Relaxed structures from a DFT study of Co on In's site in InAl3P4 (P-43m)

They can include metastable forms and reference structures, such as a clean host or a free molecule. Learned potentials proposed many of the starting structures, and made any amorphous part.

A periodic cell (Al18CoIn5P24, charge +2), relaxed in DD-RSH-CAM:
48
Lattice="-5.5794 -5.5794 5.5794 -5.5794 5.5794 5.5794 -5.5794 0 -11.1589" pbc="T T T"
P -7.055 1.465 -7.025
Al -8.377 -2.793 -5.631
In -5.588 -0.015 -5.571
Al -8.377 2.798 -5.543
P -9.745 -4.169 -4.174
P -7.064 -1.484 -4.139
P -9.701 1.441 -4.135
Al -11.206 -2.801 -2.802
Al -8.373 -0.02 -2.801
Al -2.807 -0.043 -2.791
Al -11.106 2.801 -2.812
Al -5.587 2.762 -2.783
P -7.053 -4.139 -1.489
P -9.695 -1.497 -1.487
P -4.158 -1.462 -1.462
P -7.053 1.439 -1.454
P -12.616 1.478 -1.503
P -9.705 4.125 -1.453
Al -8.375 -2.825 -0.011
In -11.156 -0.017 -0.041
In -5.603 -0.01 0.013
Al -8.381 2.773 -0.004
P -12.596 -1.458 1.448
P -1.45 -1.427 1.425
P -9.711 1.435 1.443
P -7.051 4.131 1.436
P -9.701 -4.135 1.466
P -7.052 -1.494 1.464
P -4.147 1.479 1.487
Al -5.555 -2.802 2.782
Al -13.953 -0.047 2.774
Al -8.381 -0.023 2.78
Al -2.805 0.032 2.796
Al -11.177 2.768 2.764
Al -5.653 2.806 2.794
P -9.699 -1.483 4.114
P -4.13 -1.456 4.101
P -7.053 1.439 4.114
P -4.158 4.155 4.147
P -7.024 -4.167 4.16
Al -8.377 2.795 5.522
Al -8.39 -2.791 5.613
In -11.161 -0.011 5.554
In -5.588 -0.001 5.571
Co -5.589 5.572 5.568
P -7.056 -1.456 7.037
P -9.701 1.467 7.013
Al -8.376 0.029 8.349

A periodic cell (Al18CoIn5P24, charge +1, net moment 1 μB), relaxed in DD-RSH-CAM with forces of up to 0.15 eV/Å left:
48
Lattice="-5.5794 -5.5794 5.5794 -5.5794 5.5794 5.5794 -5.5794 0 -11.1589" pbc="T T T"
P -7.046 1.463 -7.023
Al -8.351 -2.797 -5.638
In -5.576 -0.009 -5.581
Al -8.372 2.827 -5.583
P -9.707 -4.16 -4.169
P -7.052 -1.476 -4.138
P -9.69 1.47 -4.141
Al -11.199 -2.813 -2.812
Al -8.368 0 -2.808
Al -2.801 -0.041 -2.773
Al -11.125 2.842 -2.843
Al -5.574 2.779 -2.781
P -7.049 -4.13 -1.479
P -9.691 -1.491 -1.495
P -4.159 -1.465 -1.454
P -12.589 1.484 -1.519
P -9.691 4.124 -1.457
P -15.292 -1.345 -1.395
P -7.034 1.438 -1.449
Al -8.37 -2.807 -0.002
In -11.146 0.003 -0.044
In -5.585 -0.003 0.036
Al -8.362 2.78 -0.001
P -12.578 -1.461 1.44
P -1.451 -1.347 1.403
P -9.697 1.442 1.444
P -9.691 -4.133 1.474
P -7.042 -1.494 1.49
P -4.15 1.482 1.503
P -7.037 4.131 1.457
Al -5.544 -2.821 2.811
Al -13.932 -0.047 2.77
Al -8.366 0.001 2.799
Al -2.803 0.023 2.798
Al -11.166 2.775 2.771
Al -5.592 2.848 2.837
P -9.689 -1.469 4.127
P -4.126 -1.452 4.12
P -7.039 1.473 4.127
P -7.04 -4.168 4.189
Al -8.391 -2.791 5.623
In -11.156 -0.004 5.571
In -5.579 0.015 5.575
Al -8.363 2.824 5.563
Co -5.573 5.565 5.57
P -7.032 -1.449 7.027
P -9.686 1.466 7.023
Al -8.359 0.007 8.357

A periodic cell (Al18CoIn5P24, net moment 2 μB), relaxed in DD-RSH-CAM with forces of up to 0.21 eV/Å left:
48
Lattice="-5.5794 -5.5794 5.5794 -5.5794 5.5794 5.5794 -5.5794 0 -11.1589" pbc="T T T"
P -7.048 1.475 -7.028
Al -8.402 -2.836 -5.584
In -5.6 -0.008 -5.587
Al -8.388 2.847 -5.6
P -9.757 -4.215 -4.155
P -12.604 -1.465 -4.13
P -7.06 -1.48 -4.136
P -9.696 1.477 -4.144
Al -11.151 -2.824 -2.815
Al -13.94 -0.01 -2.795
Al -8.376 0.002 -2.805
Al -2.79 0 -2.795
Al -11.132 2.838 -2.821
P -7.029 -4.129 -1.454
P -9.7 -1.469 -1.474
P -4.136 -1.451 -1.471
P -7.037 1.446 -1.459
P -12.607 1.485 -1.494
P -9.69 4.133 -1.452
Al -8.37 -2.797 -0.002
Co -16.727 0 -0.008
In -11.153 0.007 -0.024
In -5.583 -0.008 0.015
Al -8.362 2.791 0
P -1.444 -1.362 1.426
P -9.709 -4.133 1.452
P -7.034 -1.483 1.481
P -12.607 -1.444 1.454
P -9.695 1.45 1.454
P -4.141 1.472 1.469
P -7.028 4.133 1.45
Al -11.156 -2.788 2.787
Al -5.576 -2.841 2.821
Al -13.947 0.012 2.782
Al -8.359 0.002 2.8
Al -2.805 0.026 2.8
Al -11.166 2.784 2.782
Al -5.562 2.844 2.813
P -9.68 -1.473 4.129
P -4.125 -1.469 4.121
P -7.02 1.476 4.12
P -7.018 -4.22 4.176
Al -8.348 -2.823 5.585
In -11.133 0.004 5.578
In -5.577 0.003 5.576
Al -8.35 2.831 5.555
P -9.668 1.476 7.031
P -9.74 -1.357 9.74

A periodic cell (Al18CoIn5P24, charge -1, net moment 3 μB), relaxed in DD-RSH-CAM:
48
Lattice="-5.5794 -5.5794 5.5794 -5.5794 5.5794 5.5794 -5.5794 0 -11.1589" pbc="T T T"
P -7.038 1.46 -7.035
Al -8.404 -2.819 -5.57
In -5.577 0.001 -5.587
Al -8.399 2.816 -5.611
P -9.766 -4.179 -4.187
P -7.042 -1.462 -4.137
P -9.699 1.461 -4.125
Al -11.149 -2.819 -2.828
Al -5.582 -2.778 -2.786
Al -8.368 0 -2.796
Al -2.753 0.024 -2.763
Al -11.186 2.816 -2.827
P -7.042 -4.127 -1.465
P -9.709 -1.463 -1.472
P -4.108 -1.456 -1.457
P -12.616 1.465 -1.466
P -7.034 1.462 -1.457
P -9.703 4.121 -1.47
Al -8.365 -2.781 -0.005
In -11.168 -0.002 -0.014
In -5.571 -0.003 0.002
Al -8.37 2.802 0
P -1.397 -1.391 1.393
P -9.689 -4.123 1.458
P -12.626 -1.455 1.452
P -7.028 -1.461 1.467
P -9.709 1.457 1.453
P -4.125 1.462 1.457
P -7.028 4.124 1.46
Al -11.155 -2.782 2.779
Al -5.59 -2.821 2.821
Al -13.983 0.026 2.754
Al -8.367 0.003 2.791
Al -2.761 -0.014 2.759
Al -5.55 2.817 2.819
P -9.691 -1.466 4.127
P -4.112 -1.451 4.11
P -7.032 1.46 4.121
P -6.976 -4.179 4.182
Co -5.58 -5.576 5.576
Al -8.333 -2.818 5.567
In -11.15 0.002 5.579
In -5.573 -0.004 5.574
Al -8.335 2.815 5.604
P -7.04 -1.445 7.038
P -9.694 1.462 7.034
Al -8.396 -0.017 8.395
P -9.762 -1.392 9.762

A periodic cell (Al18CoIn5P24, charge -2, net moment 2 μB), relaxed in DD-RSH-CAM:
48
Lattice="-5.5794 -5.5794 5.5794 -5.5794 5.5794 5.5794 -5.5794 0 -11.1589" pbc="T T T"
P -9.688 -1.463 -7.047
P -7.05 1.47 -7.048
Al -8.392 -2.812 -5.559
In -5.591 0.015 -5.596
Al -8.393 2.829 -5.603
P -9.766 -4.178 -4.188
P -12.547 4.187 -4.189
P -7.036 -1.458 -4.128
P -9.707 1.465 -4.135
Al -11.139 -2.809 -2.818
Al -8.379 0.013 -2.805
Al -2.751 0.031 -2.754
Al -11.175 2.827 -2.818
Al -5.579 2.773 -2.796
P -7.045 -4.133 -1.46
P -9.699 -1.461 -1.464
P -4.117 -1.458 -1.467
P -7.033 1.447 -1.454
P -12.622 1.472 -1.473
P -9.696 4.127 -1.461
Al -8.369 -2.805 0
In -11.172 0.009 -0.022
In -5.556 0.01 0.012
Al -8.368 2.779 -0.002
P -9.698 -4.135 1.459
P -12.615 -1.454 1.456
P -7.032 -1.456 1.455
P -9.704 1.45 1.453
P -4.111 1.473 1.469
P -7.038 4.129 1.455
Al -13.984 0.03 2.748
Al -5.597 -2.808 2.81
Al -8.356 0.012 2.798
Al -2.76 -0.036 2.757
Al -11.162 2.773 2.791
Al -5.562 2.828 2.811
P -9.698 -1.461 4.119
P -7.031 1.467 4.128
P -6.967 -4.178 4.181
P -4.189 4.186 4.184
Al -8.341 -2.812 5.552
In -11.144 0.012 5.584
In -5.579 -0.027 5.575
Al -8.343 2.829 5.599
P -7.049 -1.461 7.043
P -9.688 1.468 7.04
Al -8.397 -0.034 8.396
Co -11.156 0.001 11.155

A periodic cell (Al18CoIn5P24, charge -4), relaxed in DD-RSH-CAM:
48
Lattice="-5.5794 -5.5794 5.5794 -5.5794 5.5794 5.5794 -5.5794 0 -11.1589" pbc="T T T"
P -6.944 -1.329 -9.783
P -9.68 -1.458 -7.055
P -7.055 1.486 -7.06
In -5.589 0.045 -5.617
Al -8.39 2.864 -5.628
Al -8.414 -2.828 -5.536
P -9.825 -4.221 -4.253
P -9.718 1.505 -4.156
P -12.616 -1.453 -4.116
P -7.032 -1.449 -4.138
Al -11.106 -2.832 -2.841
Al -8.394 0.047 -2.832
Al -5.581 2.765 -2.803
Al -11.199 2.861 -2.827
Al -2.708 0.071 -2.732
P -7.035 -4.133 -1.469
P -9.69 -1.454 -1.471
P -4.106 -1.444 -1.478
P -7.035 1.443 -1.457
P -12.63 1.488 -1.479
P -9.688 4.133 -1.471
Al -8.367 -2.823 -0.007
In -11.172 0.038 -0.042
In -5.539 0.021 0.015
Al -8.366 2.77 -0.007
P -9.694 -4.136 1.463
P -7.028 -1.45 1.452
P -12.61 -1.436 1.453
P -9.691 1.441 1.455
P -4.097 1.489 1.455
P -7.029 4.138 1.453
Al -2.754 -0.048 2.741
Al -14.011 0.082 2.719
Al -5.617 -2.818 2.832
Al -8.324 0.034 2.822
Al -11.155 2.765 2.781
Al -5.523 2.865 2.807
P -9.687 -1.455 4.116
P -7.006 1.51 4.138
P -6.904 -4.216 4.236
Al -8.303 -2.814 5.525
Co -5.556 5.501 5.549
In -11.124 0.034 5.592
In -5.573 -0.036 5.564
Al -8.324 2.882 5.62
P -9.674 1.494 7.041
Al -8.397 -0.046 8.388
P -9.759 -1.352 9.758

A periodic cell (Al18CoIn5P24, charge -4, net moment 2 μB), relaxed in DD-RSH-CAM:
48
Lattice="-5.5794 -5.5794 5.5794 -5.5794 5.5794 5.5794 -5.5794 0 -11.1589" pbc="T T T"
P -9.683 -1.454 -7.054
P -7.042 1.477 -7.051
Al -8.39 -2.81 -5.564
In -5.577 0.027 -5.601
Al -8.385 2.835 -5.611
P -9.762 -4.176 -4.199
P -12.615 -1.449 -4.121
P -7.032 -1.449 -4.136
P -9.702 1.482 -4.14
Al -11.128 -2.812 -2.828
Al -8.375 0.026 -2.813
Al -2.741 0.042 -2.761
Al -11.174 2.835 -2.823
P -7.035 -4.121 -1.467
P -9.693 -1.455 -1.473
P -4.106 -1.449 -1.473
P -12.616 1.479 -1.477
P -7.03 1.461 -1.461
P -9.688 4.133 -1.473
Al -8.362 -2.796 -0.007
In -11.159 0.022 -0.027
In -5.554 0.018 0.002
Al -8.363 2.787 -0.007
P -12.611 -1.444 1.449
P -1.39 -1.375 1.391
P -9.691 -4.121 1.456
P -7.023 -1.451 1.453
P -9.695 1.46 1.451
P -4.107 1.481 1.458
P -7.03 4.136 1.45
Al -13.977 0.047 2.743
Al -11.153 -2.795 2.777
Al -5.592 -2.807 2.81
Al -8.343 0.022 2.796
Al -2.758 -0.021 2.752
Al -11.155 2.785 2.783
Al -5.548 2.839 2.805
P -9.685 -1.455 4.113
P -7.021 1.485 4.123
P -6.959 -4.175 4.18
Al -8.327 -2.805 5.548
In -11.136 0.02 5.575
In -5.57 -0.017 5.566
Al -8.336 2.84 5.596
P -9.683 1.478 7.033
Al -8.388 -0.021 8.385
P -9.752 -1.378 9.752
Co -11.151 -0.004 11.148

A periodic cell (Al18CoIn5P24, charge -3, net moment 1 μB), relaxed in DD-RSH-CAM with forces of up to 0.11 eV/Å left:
48
Lattice="-5.5794 -5.5794 5.5794 -5.5794 5.5794 5.5794 -5.5794 0 -11.1589" pbc="T T T"
P -7.046 1.466 -7.05
Al -8.413 -2.816 -5.568
In -11.146 0.002 -5.583
In -5.576 0 -5.595
Al -8.415 2.843 -5.645
Co -11.098 -5.517 -5.519
P -9.743 -4.158 -4.169
P -7.04 -1.451 -4.138
P -9.694 1.477 -4.13
Al -11.143 -2.814 -2.838
Al -5.579 -2.754 -2.776
Al -8.368 -0.004 -2.799
Al -11.21 2.837 -2.846
Al -13.99 -0.039 -2.738
Al -2.731 0.056 -2.749
P -7.028 -4.131 -1.454
P -9.706 -1.453 -1.469
P -4.095 -1.449 -1.462
P -12.62 1.471 -1.47
P -7.027 1.466 -1.46
P -9.7 4.126 -1.476
Al -8.354 -2.758 -0.003
In -11.172 -0.008 -0.012
In -5.558 0.005 0
Al -8.368 2.817 -0.001
P -9.683 -4.12 1.446
P -12.63 -1.45 1.455
P -7.018 -1.452 1.467
P -9.713 1.466 1.454
P -4.111 1.468 1.463
P -7.035 4.128 1.458
Al -2.737 -0.034 2.733
Al -5.605 -2.855 2.84
Al -11.147 -2.766 2.771
Al -13.98 0.029 2.753
Al -8.367 0.012 2.786
Al -5.53 2.826 2.83
P -9.691 -1.46 4.122
P -4.111 -1.455 4.101
P -7.029 1.468 4.121
P -6.935 -4.218 4.216
P -4.228 4.217 4.21
Al -8.311 -2.85 5.54
In -11.139 0.009 5.595
Al -8.316 2.821 5.626
P -6.94 4.214 6.928
P -7.044 -1.452 7.032
P -9.676 1.465 7.051

A periodic cell (Al18CoIn5P24, charge -3, net moment 1 μB), relaxed in DD-RSH-CAM:
48
Lattice="-5.5794 -5.5794 5.5794 -5.5794 5.5794 5.5794 -5.5794 0 -11.1589" pbc="T T T"
P -6.975 -1.385 -9.761
Al -8.334 -0.013 -8.394
P -7.041 1.469 -7.034
Al -8.397 -2.818 -5.57
In -11.149 -0.001 -5.584
In -5.578 0.007 -5.587
Al -8.391 2.828 -5.606
P -9.76 -4.178 -4.187
P -7.044 -1.457 -4.128
P -9.694 1.477 -4.123
Al -11.145 -2.819 -2.826
Al -5.576 -2.774 -2.784
Al -13.965 -0.015 -2.764
Al -8.367 0.014 -2.794
Al -2.755 0.037 -2.764
Al -11.177 2.826 -2.82
P -7.039 -4.114 -1.465
P -9.696 -1.464 -1.472
P -4.101 -1.449 -1.46
P -12.611 1.472 -1.47
P -7.03 1.472 -1.458
P -9.689 4.128 -1.466
Al -8.356 -2.774 0.002
Co -16.729 0.001 0.001
In -11.157 0.005 -0.018
In -5.563 0.01 0.001
Al -8.362 2.803 0.003
P -9.693 -4.116 1.451
P -12.612 -1.451 1.458
P -7.016 -1.449 1.468
P -9.704 1.467 1.455
P -4.113 1.465 1.465
P -7.03 4.137 1.463
Al -11.144 -2.777 2.786
Al -5.586 -2.822 2.821
Al -13.972 0.032 2.754
Al -8.358 0.015 2.79
Al -5.549 2.824 2.812
P -9.682 -1.452 4.127
P -4.11 -1.453 4.11
P -7.028 1.475 4.122
P -6.967 -4.181 4.184
Al -8.33 -2.819 5.563
In -11.147 0.013 5.575
Al -8.335 2.821 5.605
P -7.038 -1.45 7.037
P -9.686 1.464 7.039
P -9.754 -1.386 9.755

A periodic cell (Al18CoIn5P24, net moment 4 μB), relaxed in DD-RSH-CAM:
48
Lattice="-5.5794 -5.5794 5.5794 -5.5794 5.5794 5.5794 -5.5794 0 -11.1589" pbc="T T T"
P -7.059 1.475 -7.028
Al -8.392 -2.826 -5.592
In -5.599 -0.003 -5.585
Al -8.389 2.838 -5.579
P -9.751 -4.208 -4.172
P -7.057 -1.477 -4.134
P -9.703 1.471 -4.134
Al -11.165 -2.826 -2.817
Al -8.375 0 -2.802
Al -2.784 0.007 -2.787
Al -11.148 2.834 -2.818
P -7.032 -4.131 -1.458
P -9.7 -1.479 -1.481
P -4.132 -1.448 -1.465
P -7.036 1.448 -1.458
P -12.603 1.476 -1.486
P -9.697 4.133 -1.454
P -15.318 -1.36 -1.418
Al -8.368 -2.798 -0.002
In -11.151 0 -0.025
In -5.581 -0.001 0.017
Al -8.366 2.789 -0.002
P -1.42 -1.36 1.416
P -7.036 4.137 1.448
P -9.706 -4.133 1.453
P -7.034 -1.477 1.473
P -12.603 -1.444 1.457
P -9.699 1.449 1.453
P -4.134 1.476 1.479
Al -11.154 -2.792 2.787
Al -5.573 -2.827 2.811
Al -13.951 0.007 2.78
Al -8.36 0 2.796
Al -2.796 0.009 2.792
Al -11.163 2.786 2.785
Al -5.585 2.836 2.812
P -9.678 -1.478 4.126
P -4.124 -1.464 4.121
P -7.032 1.472 4.127
P -6.989 -4.208 4.17
Al -8.343 -2.825 5.585
In -11.134 -0.001 5.574
In -5.577 0.003 5.575
Al -8.347 2.836 5.571
Co -5.577 5.577 5.576
P -7.031 -1.461 7.03
P -9.677 1.474 7.024
Al -8.362 0.004 8.361

A periodic cell (Al18CoIn5P24, charge +1, net moment 3 μB), relaxed in DD-RSH-CAM with forces of up to 0.11 eV/Å left:
48
Lattice="-5.5794 -5.5794 5.5794 -5.5794 5.5794 5.5794 -5.5794 0 -11.1589" pbc="T T T"
P -6.957 -1.383 -9.692
Al -8.359 0.026 -8.355
P -7.068 1.476 -6.995
Al -8.406 -2.831 -5.61
In -11.156 0.009 -5.579
In -5.605 -0.011 -5.561
Al -8.409 2.836 -5.555
P -9.814 -4.19 -4.131
P -7.077 -1.499 -4.123
P -9.702 1.459 -4.116
Al -11.202 -2.795 -2.773
Al -8.371 -0.008 -2.792
Al -2.759 -0.026 -2.813
Al -11.124 2.805 -2.777
Al -5.576 2.78 -2.792
P -7.049 -4.131 -1.471
P -9.707 -1.473 -1.472
P -4.113 -1.446 -1.476
P -7.027 1.445 -1.461
P -12.616 1.462 -1.475
P -9.7 4.12 -1.42
Al -8.369 -2.794 -0.007
In -11.158 -0.008 -0.006
In -5.569 -0.005 -0.006
Al -8.356 2.775 0.004
P -7.006 4.123 1.427
P -9.692 -4.129 1.46
P -7.035 -1.46 1.452
P -12.616 -1.442 1.465
P -9.706 1.45 1.454
P -4.116 1.457 1.461
Al -5.55 -2.777 2.756
Al -13.975 -0.021 2.795
Al -8.362 0 2.786
Al -11.161 2.777 2.786
Al -5.566 2.811 2.785
P -6.985 -4.128 4.11
P -9.674 -1.478 4.113
P -4.12 -1.456 4.116
P -7.017 1.466 4.111
Co -5.606 -5.57 5.534
Al -8.316 2.836 5.54
Al -8.347 -2.801 5.603
In -11.125 0.012 5.556
P -7.04 -1.447 7.039
P -9.659 1.486 7.009
Al -8.379 0.011 8.366
P -9.766 -1.382 9.733

A periodic cell (Al18CoIn5P24, charge +1, net moment 1 μB), relaxed in DD-RSH-CAM with forces of up to 0.18 eV/Å left:
48
Lattice="-5.5794 -5.5794 5.5794 -5.5794 5.5794 5.5794 -5.5794 0 -11.1589" pbc="T T T"
P -7.06 1.465 -7.009
Al -8.378 -2.803 -5.629
In -5.595 -0.008 -5.563
Al -8.39 2.838 -5.582
Co -11.122 5.543 -5.594
P -9.75 -4.151 -4.142
P -7.069 -1.484 -4.129
P -9.699 1.474 -4.136
Al -11.211 -2.8 -2.788
Al -2.779 -0.051 -2.79
Al -8.377 0.002 -2.801
Al -11.132 2.836 -2.822
Al -5.576 2.78 -2.784
P -7.058 -4.127 -1.479
P -9.701 -1.481 -1.482
P -4.143 -1.469 -1.474
P -7.025 1.433 -1.45
P -12.609 1.48 -1.502
P -15.314 -1.347 -1.409
P -9.705 4.124 -1.433
Al -8.372 -2.802 -0.002
In -11.16 0.005 -0.027
In -5.565 -0.013 0.021
Al -8.361 2.773 -0.003
P -1.437 -1.346 1.418
P -9.698 1.44 1.448
P -7.023 4.126 1.433
P -9.684 -4.134 1.475
P -12.599 -1.452 1.454
P -7.03 -1.496 1.485
P -4.14 1.478 1.484
Al -5.52 -2.819 2.796
Al -13.96 -0.044 2.786
Al -8.355 0 2.795
Al -2.8 0.03 2.796
Al -11.167 2.769 2.77
Al -5.568 2.848 2.817
P -9.68 -1.47 4.12
P -4.123 -1.442 4.12
P -7.022 1.476 4.115
P -7.019 -4.161 4.17
Al -8.342 2.829 5.543
Al -8.377 -2.793 5.616
In -11.147 0.004 5.555
In -5.583 0.014 5.58
P -7.037 -1.448 7.029
P -9.662 1.467 7.007
Al -8.366 -0.004 8.36

A periodic cell (Al18CoIn5P24, charge +1, net moment 5 μB), relaxed in DD-RSH-CAM:
48
Lattice="-5.5794 -5.5794 5.5794 -5.5794 5.5794 5.5794 -5.5794 0 -11.1589" pbc="T T T"
Al -8.371 0.034 -8.364
P -7.037 1.459 -7.015
Al -8.369 -2.793 -5.629
In -5.577 -0.01 -5.567
Al -8.382 2.821 -5.593
P -9.743 -4.129 -4.14
P -7.058 -1.477 -4.13
P -9.687 1.463 -4.136
Al -11.199 -2.786 -2.786
Al -8.37 -0.001 -2.795
Al -2.779 -0.037 -2.784
Al -11.109 2.81 -2.809
Al -5.576 2.785 -2.786
P -7.056 -4.129 -1.481
P -9.702 -1.471 -1.473
P -4.142 -1.46 -1.467
P -7.03 1.444 -1.453
P -12.613 1.473 -1.501
P -15.328 -1.378 -1.398
P -9.691 4.124 -1.444
Al -8.372 -2.802 -0.005
In -11.157 0.008 -0.021
In -5.582 -0.009 0.016
Al -8.358 2.779 0.004
P -12.601 -1.456 1.443
P -1.442 -1.401 1.44
P -9.701 1.448 1.449
P -7.02 4.127 1.45
P -9.687 -4.131 1.474
P -7.043 -1.482 1.476
P -4.136 1.464 1.467
Al -5.539 -2.798 2.789
Al -13.954 -0.038 2.772
Al -8.366 0.001 2.795
Al -11.166 2.776 2.774
Al -5.566 2.824 2.81
P -9.693 -1.461 4.124
P -4.119 -1.445 4.112
P -7.026 1.467 4.115
P -7.025 -4.133 4.166
Al -8.356 2.811 5.539
Co -5.559 5.539 5.547
Al -8.381 -2.781 5.609
In -11.156 0.01 5.565
In -5.578 0.016 5.578
P -7.035 -1.441 7.029
P -9.676 1.467 7.026
Al -8.378 -0.012 8.371
